{"formula": "triclinic CrCo₂LiO₄", "sg": "P1, #1", "xc": "r²SCAN+U", "net magnetization [μB/atom]": 0.75}